DFT results

crystal & space group & method & net magnetic moment μ [Bohr magnetons per atom] \\
\hline
KCe2S4 & Pnma & r2SCAN+rVV10 & 0.00 \\
rhombohedral Hf3Cu3S8 & R-3m & r²SCAN & 0.00 \\
ScMnPd6 & P4/mmm & r²SCAN & 0.00 \\
triclinic Ru2La10Br15 & P-1 & r2SCAN+rVV10 & 0.00 \\
Lu2PuO6 & Immm & r2SCAN+U & 0.00 \\
tetragonal Mn5Sr5O13 & P4/m & r2SCAN+U & 0.00 \\
cubic CuCoZr2 & Fm-3m & r²SCAN & 0.09 \\
orthorhombic Ce2CsS4 & Pnma & r2SCAN+rVV10 & 0.00 \\
rhombohedral NiBrF2 & R-3m & r2SCAN+U+rVV10 & 0.50 \\
Sc6PdSb2 & P-62m & r²SCAN & 0.50 \\
hexagonal Mn12Zr2P7 & P-6 & r²SCAN & 0.00 \\
tetragonal Ni6BaP2 & P4/mmm & r²SCAN & 0.20 \\